We ran r2SCAN+rVV10 on ferroelectric orthorhombic (Pca2_1) Hf0.5Zr0.5O2(001) sandwiched between short-circuited Si-terminated CoSi2(001) electrodes (8 cation planes thick, ordered alloy, fluorite-type CoSi2 strained to fit the film, abrupt single-domain model, polarization counted from cubic fluorite, with 1/2 N added for each outermost cation at its top interface, polarized away from the top interface, at the interface that the polarization points away from) (remark: not checked against measurements; the electrode is strained by up to 5.1%) and found that its areal density of contacts from the film's O to the electrode's Si is 7.6 per nm², its shortest length of contacts from the film's O to the electrode's Si is 1.68 Å, its mean length of contacts from the film's O to the electrode's Si is 1.69 Å, its areal density of contacts from the film's N to the electrode's Si is 11.4 per nm², its shortest length of contacts from the film's N to the electrode's Si is 1.81 Å and its mean length of contacts from the film's N to the electrode's Si is 1.86 Å. When the exchange equilibrium [TiO(OH)4]^2- + C6H5NO2 <=> [TiO(C6H4NO2)(OH)3]^2- + H2O in aqueous medium (ligand, in any protonation state: picolinate) is calculated with r2SCAN-D4/SMD//B3LYP-D4 with 12 explicit outer waters (remark: not checked against measurements, and ωB97M-V/SMD's mean absolute error on binding constants is 2.5 log units), the log10 of the equilibrium constant at 25 °C is 5.0. We ran harmonic transition-state theory on RPBE//rev-vdW-DF2 on CH3Br* → CH3* + Br* on the Mo/Si-terminated (110) surface of tetragonal MoSi2 and found that its log10 of the forward rate constant in s⁻¹ (200 °C) is 3.5, its log10 of the forward rate constant in s⁻¹ (300 °C) is 5.1, its log10 of the forward rate constant in s⁻¹ (400 °C) is 6.3, its log10 of the backward rate constant in s⁻¹ (300 °C, per site at unit coverages) is -2.8 and its log10 of the reaction probability per collision from the gas (300 °C) is -8.8. When an I atom (bonded to Hf; one of 4 alike) of intact adsorbed HfI4 on amorphous SiO2 with 2.1 OSiMe3 and 2.1 OH per nm² (coverage 0.69 per nm²) is calculated with PBEsol ΔSCF on r2SCAN+rVV10 geometries (remark: not checked against measurements; one small patch, and a learned potential made the glass; the surface is metastable, as it has a lower form), the core-level I 3d5/2 binding-energy shift (relative to I bonded to Hf in gaseous HfI4) is -2.49 eV. When the etch step (*Si)2(*SiF)SiF → the surface without it + SiF2(g) (SiF2 leaving, with its neighbour's F; doped with P; P in place of a subsurface Si, two bonds from the site) on Si(100)-(2×1), with one F on each dimer atom (1.18 nm² cell) is calculated with transition-state theory on RPBE//r2SCAN+rVV10 (remark: r2SCAN+rVV10 missed its lab check on barriers; a state is metallic, and so sensitive to the k-mesh; for the first to leave a perfect terrace; for very heavy doping, and the dopant's effect is uncertain by about 0.1 eV; the saddle may be that of another motion), the log10 of the rate constant of crossing the barrier in s⁻¹ (25 °C) is -39.3, the log10 of the rate constant of crossing the barrier in s⁻¹ (250 °C) is -15.5 and the log10 of the rate constant of crossing the barrier in s⁻¹ (600 °C) is -2.8. When MgZnO2 (Pmc21) with Nb on 3.12% of the Zn sites (6.6×10²⁰ cm⁻³) (ordered alloy, periodic array of neutral dopants, at the undoped r2SCAN lattice, no spin-orbit coupling) is calculated with r2SCAN (remark: not checked against measurements), the Fermi level above the conduction band edge (undoped host with as many electrons in jellium) is 0.754 eV. When a silver substitutional in cubic diamond (C) (net spin 1 μB at charge +2 and 2 μB at charge +1) is calculated with DD-r2SCAN (remark: the spin is unsure), the mass-weighted displacement ΔQ between the charge states (+2/+1) is 1.20 amu^½ Å and the largest displacement of an atom between the charge states (+2/+1) is 0.10 Å. We ran r2SCAN on HSE06 geometries on La on Zr's site next to Nb on Zr's site in monoclinic ZrO2 [P21/c] (charge +1, spin 1/2, about C1 symmetry, nucleus: Nb with 7 O at 1.87 to 2.30 Å, part of the defect, 4.65 Å from the atom with the most spin) (remark: not checked against measurements; a lower, rearranged state exists; the sign means little, as η is near 1) and found that its quadrupole coupling eQVzz/h of ⁹³Nb is -75.0 MHz.